Simulation summary

| formula | symmetry | system | theory | remark | result |
|---|---|---|---|---|---|
| CCr2LaSi2 | P4/mmm, No. 123 | - | PBEsol+DMFT | - | highest long-lived on-site d-electron moment in the paramagnetic (PM) phase 0.574 μ_B; maximum instantaneous local moment of a d shell 1.965 μ_B; ratio of the quasiparticle effective mass to the band mass 1.579 |
| strontium lanthanum titanium oxide SrLaTi2O6 | Pmn2_1, No. 31 | neutral Sr antisite on the La site, cell size N_atoms = 40 | PBEsol+DMFT | - | highest long-lived on-site d-electron moment in the paramagnetic (PM) phase 0.200 μ_B; maximum instantaneous local moment of a d shell 1.260 μ_B |
| nickel vanadium oxide NiV2O6 | C2/c, No. 15 | (001) facet, 5.3 Å thick | PBEsol+DMFT | - | highest long-lived on-site d-electron moment in the paramagnetic (PM) phase 1.891 μ_B; maximum instantaneous local moment of a d shell 1.927 μ_B |
| intermetallic WCo4 | I4/m, No. 87 | - | PBEsol+DMFT | - | highest long-lived on-site d-electron moment in the paramagnetic (PM) phase 0.372 μ_B; maximum instantaneous local moment of a d shell 1.495 μ_B; ratio of the quasiparticle effective mass to the band mass 1.624 |
| intermetallic MnFe3PtPd | Pmm2, No. 25 | (110) facet, 4.3 Å thick | PBEsol+DMFT | - | highest long-lived on-site d-electron moment in the paramagnetic (PM) phase 4.043 μ_B; maximum instantaneous local moment of a d shell 4.118 μ_B |
| intermetallic TiAl | I4_1/amd, No. 141 | (001) facet, 6.6 Å thick | PBEsol+DMFT | - | highest long-lived on-site d-electron moment in the paramagnetic (PM) phase 0.494 μ_B; maximum instantaneous local moment of a d shell 1.737 μ_B; ratio of the quasiparticle effective mass to the band mass 1.340 |
| niobium palladium antimonide Nb2Pd9Sb | P4/mmm, No. 123 | - | PBEsol+DMFT | - | highest long-lived on-site d-electron moment in the paramagnetic (PM) phase 0.179 μ_B; maximum instantaneous local moment of a d shell 1.753 μ_B |
| HfTi2O | Cmmm | - | PBEsol+DMFT | - | highest long-lived on-site d-electron moment in the paramagnetic (PM) phase 0.092 μ_B; maximum instantaneous local moment of a d shell 1.589 μ_B; ratio of the quasiparticle effective mass to the band mass 1.138 |
| AlB2-type B2Mo | - | K-for-Mo substitution, 1 of 8 replaced | PBEsol+DMFT | - | highest long-lived on-site d-electron moment in the paramagnetic (PM) phase 0.188 μ_B; maximum instantaneous local moment of a d shell 1.747 μ_B |
| NaLi2CrO4 | I-42m | (100) surface, 5.0 Å film | PBEsol+DMFT | - | highest long-lived on-site d-electron moment in the paramagnetic (PM) phase 0.985 μ_B; maximum instantaneous local moment of a d shell 1.785 μ_B |
| ilmenite FeO3Ti | - | - | PBEsol+DMFT | - | highest long-lived on-site d-electron moment in the paramagnetic (PM) phase 3.813 μ_B; maximum instantaneous local moment of a d shell 3.842 μ_B |
| D03 Mn3Si | - | As-for-Si substitution, 1 of 8 replaced | PBEsol+DMFT | doubtful: the result may owe much to the strain of another method's geometry | highest long-lived on-site d-electron moment in the paramagnetic (PM) phase 2.415 μ_B; maximum instantaneous local moment of a d shell 2.832 μ_B |
| 2H-AlCuO2 | P6_3/mmc, No. 194 | Fe-for-Cu substitution, 1 of 8 replaced | PBEsol+DMFT | - | highest long-lived on-site d-electron moment in the paramagnetic (PM) phase 3.194 μ_B; maximum instantaneous local moment of a d shell 3.291 μ_B |
| calcium copper oxide Ca2CuO3 | Immm, No. 71 | - | PBEsol+DMFT | - | highest long-lived on-site d-electron moment in the paramagnetic (PM) phase 0.754 μ_B; maximum instantaneous local moment of a d shell 0.907 μ_B |
| intermetallic FeIr2Rh | Pmm2, No. 25 | (110) facet, 8.7 Å thick | PBEsol+DMFT | not the ground state | highest long-lived on-site d-electron moment in the paramagnetic (PM) phase 2.456 μ_B; maximum instantaneous local moment of a d shell 2.754 μ_B |
| hafnium titanium selenide Hf3TiSe8 | P-3m1, No. 164 | - | PBEsol+DMFT | - | highest long-lived on-site d-electron moment in the paramagnetic (PM) phase 0.044 μ_B; maximum instantaneous local moment of a d shell 1.444 μ_B |
| intermetallic La4Ni3PtSn2 | Cm, No. 8 | - | PBEsol+DMFT | - | highest long-lived on-site d-electron moment in the paramagnetic (PM) phase 0.080 μ_B; maximum instantaneous local moment of a d shell 1.009 μ_B; ratio of the quasiparticle effective mass to the band mass 1.154 |
| hafnium tantalum titanium oxide HfTa2TiO8 | Cm, No. 8 | - | PBEsol+DMFT | - | highest long-lived on-site d-electron moment in the paramagnetic (PM) phase 0.347 μ_B; maximum instantaneous local moment of a d shell 1.255 μ_B |
| barium zirconium titanium oxide Ba3ZrTi2O9 | Amm2, No. 38 | F-for-O substitution (next to 1 Ti), 1 of 18 replaced | PBEsol+DMFT | - | highest long-lived on-site d-electron moment in the paramagnetic (PM) phase 0.066 μ_B; maximum instantaneous local moment of a d shell 1.105 μ_B |
| intermetallic Co4PdNi | Amm2, No. 38 | (110) facet, 4.3 Å thick | PBEsol+DMFT | - | highest long-lived on-site d-electron moment in the paramagnetic (PM) phase 1.586 μ_B; maximum instantaneous local moment of a d shell 1.872 μ_B; ratio of the quasiparticle effective mass to the band mass 3.589 |
| magnesium nickel arsenide Mg2Ni3As | P6_3/mmc, No. 194 | - | PBEsol+DMFT | - | highest long-lived on-site d-electron moment in the paramagnetic (PM) phase 0.074 μ_B; maximum instantaneous local moment of a d shell 0.954 μ_B |
| lithium thallium iron fluoride LiTl2FeF6 | Fm-3m, No. 225 | - | PBEsol+DMFT | - | highest long-lived on-site d-electron moment in the paramagnetic (PM) phase 4.823 μ_B; maximum instantaneous local moment of a d shell 4.839 μ_B |
| L21 Fe2SiTi | - | (110) facet, 8.0 Å thick | PBEsol+DMFT | - | highest long-lived on-site d-electron moment in the paramagnetic (PM) phase 0.450 μ_B; maximum instantaneous local moment of a d shell 1.776 μ_B; ratio of the quasiparticle effective mass to the band mass 1.452 |
| VInF3 | Pm-3m | - | PBEsol+DMFT | - | highest long-lived on-site d-electron moment in the paramagnetic (PM) phase 2.950 μ_B; maximum instantaneous local moment of a d shell 2.990 μ_B |